Calculated properties

[hybrid DFT (HSE06)] Mg2Ag2BiSb in Imma (remark: doubtful: it includes the strain energy of another functional's geometry): enthalpy of mixing ΔH_mix from the P4/nmm end members MgAgBi and MgAgSb = 5.930 meV per atom
[hybrid DFT (HSE06)] magnesium silver bismuth antimonide (Mg4Ag4BiSb3) in I4mm, No. 107 (remark: doubtful: it includes the strain energy of another functional's geometry): enthalpy of mixing ΔH_mix from the P4/nmm end members MgAgBi and MgAgSb = 4.666 meV per atom